Calculated properties

Formula & System & Functional & Shortest H(molecule)–H(inhibitor) distance [angstrom] & Vertical distance of the precursor's Ru above the undisturbed layer's highest heavy atom [angstrom] & Adsorbate net charge from Bader analysis [e] \\
\hline
Ru(0001) (clean surface) & dicarbonyl(cyclopentadienyl)(ethyl)ruthenium adsorbed on a full inhibitor layer of (dimethylamino)trimethylsilane (bound by SiMe3(NMe2) → SiC5H14N* + ½ H2; 1.9 per nm²), in-plane cell area 1.57 nm² & r2SCAN+rVV10 & 2.34 & 2.1 & -0.01 \\